DFT results

crystal	space group	system	theory	remark	result
CoSi	P213	N interstitial defect, most favorable position, N surrounded by 2 Si and 3 Co atoms, with respect to N in gaseous N2	DFT-r2SCAN	not checked against measurements	E_sol (no ZPE) 2.91 eV; ZPE-corrected solution energy 2.96 eV
Ti2N	P42/mnm	substitutional Nb impurity at the Ti site, chemical potentials bounded by the elemental phases or spontaneous vacancy formation, competing compounds not considered	RPBE on r2SCAN geometries	not checked against measurements	heat of solution of bulk niobium at the Ti-rich limit 0.62 eV; heat of solution of bulk niobium at the N-rich limit -1.15 eV
Ta4N5	I4/m	Ir interstitial defect	RPBE on r2SCAN geometries	not checked against measurements	solution energy of Ir relative to bulk Ir 4.44 eV
NiSi2	Fm-3m	F trapped at a vacancy of Ni, F-Si coordination number 2, one Si leaves its site to form the antisite Si_Ni, incl. vacancy formation, μ_F from F2(g), μ_Ni from the pure element	DFT-r2SCAN	not checked against measurements	E_sol (no ZPE) 1.28 eV; ZPE-corrected solution energy 1.30 eV
Pd2Si	P-62m	substitutional Co impurity at the Si site, most stable of the symmetry-inequivalent sites, chemical-potential limits from the pure elements or the onset of spontaneous vacancies, other compounds neglected	optB86b-vdW on r2SCAN geometries	not checked against measurements	heat of solution of bulk cobalt at the Pd-rich limit 0.60 eV; heat of solution of bulk cobalt at the Si-rich limit 2.62 eV
NbB2	P6/mmm	substitutional Ni impurity at the B site	DFT-r2SCAN	not checked against measurements; the ideal crystal is unstable in this method	solution energy of Ni relative to bulk Ni and bulk B -0.10 eV
an extra Ga atom in amorphous La2Si2O7	-	charge +3, Fermi level at mid-gap, mean over cells' lowest sites	r2SCAN+rVV10 on r2SCAN geometries	not checked against measurements; a learned potential made the glass	solution energy relative to bulk Ga -0.73 eV; insertion energy relative to an isolated Ga atom -3.76 eV
MoP	P-6m2	substitutional Sn impurity at the Mo site, chemical potentials bounded by the elemental phases or spontaneous vacancy formation, competing compounds not considered	optB86b-vdW on r2SCAN geometries	not checked against measurements	heat of solution of bulk tin at the Mo-rich limit 4.86 eV; heat of solution of bulk tin at the P-rich limit 3.49 eV
WN	Pm-3m	substitutional Be impurity at the W site	optB86b-vdW on r2SCAN geometries	not checked against measurements	solution energy of Be relative to bulk Be and bulk W 1.96 eV
an extra Pd atom in amorphous TaB2	-	relaxed from the largest voids, mean over sites	PBEsol on r2SCAN geometries	not checked against measurements; a learned potential made the glass; the glass settled further at some sites	solution energy relative to bulk Pd 0.41 eV
OsAl	Pm-3m	substitutional Cd impurity at the Os site	DFT-r2SCAN	not checked against measurements	solution energy of Cd relative to bulk Cd and bulk Os 1.05 eV
RhSi	Pnma	substitutional Fe impurity at the Rh site	PBEsol on r2SCAN geometries	not checked against measurements	solution energy of Fe relative to bulk Fe and bulk Rh 1.17 eV
SnO2 in non-crystalline form	-	one Ar atom, deepest energy well in a single cell, centered 2.71 Å from the closest atom of the undisturbed matrix, with a closest contact of 2.81 Å between Ar and O	r2SCAN on r2SCAN+rVV10 geometries	not checked against measurements; a learned potential made the glass	solution energy E_sol (gas-phase reference, negative = bound) 0.39 eV
HfB2	P6/mmm	Ta interstitial defect	DFT-r2SCAN	not checked against measurements; may not be converged with the cell's size; it pushes an atom of B off its site	solution energy of Ta relative to bulk Ta 14.63 eV
RuTi	Pm-3m	substitutional Re impurity at the Ti site	RPBE on r2SCAN geometries	not checked against measurements; may not be converged with the cell's size	solution energy of Re relative to bulk Re and bulk Ti 2.34 eV
RuSi	Pm-3m	substitutional Os impurity at the Si site, chemical potentials bounded by the elemental phases or spontaneous vacancy formation, competing compounds not considered	optB86b-vdW on r2SCAN geometries	not checked against measurements; may not be converged with the cell's size	heat of solution of bulk osmium at the Ru-rich limit 3.37 eV; heat of solution of bulk osmium at the Si-rich limit 3.97 eV